compound & space group & theory & magnetization M [μB/atom] \\
\hline
K1 Li1 Ni1 P2 & Cmcm & r2SCAN & 0.00 \\